| compound | case | method | remark | result |
|---|---|---|---|---|
| fluorinated monoclinic HfO2(-111) with 18.3 × 10¹⁴ F atoms/cm² | one impact of a neutral 25 eV Ar atom, incident at 30° from the normal, on a line that passes 1.72 Å from F 1.0 Å above the top and 1.09 Å from Hf 0.5 Å below the top, slab at 0 K, depths below the host's highest atom, negative above it | r2SCAN molecular dynamics | one trajectory, not a mean | kinetic energy of the slab (at 34.3 fs) 1.68 eV; kinetic energy of the slab (at 40.3 fs) 3.25 eV; kinetic energy of the slab (at 63.5 fs) 8.80 eV; kinetic energy of the slab (at 95.8 fs) 7.91 eV; kinetic energy of the slab (at 149.5 fs) 8.75 eV; kinetic energy of the slab (at 185.5 fs) 9.86 eV |
| NH3-promoted aqueous-phase hydrolysis of the Si-Ge linkage in the SiH2(OH)-GeH3 cluster representing SiGe | 1 M etchant, 3 more waters treated explicitly, associative channel | ωB97M-V/SMD//B3LYP-D4 | this method missed its lab check; the change with temperature is unreliable; ωB97M-V's barriers for Ge and SiGe are far above those from measured etch rates | Gibbs energy barrier at 80 °C (largest rise from the reactants or any minimum reached first) 59.5 kJ/mol; log10 of the Eyring rate per bond in s⁻¹ (80 °C, 1 mol/L of etchant) 4.1 |